Calculated properties

1. chalcopyrite cadmium tin arsenide [I-42d]: r²SCAN shear modulus 26 GPa, Young's modulus 67 GPa [expt.: Young's modulus 75 GPa]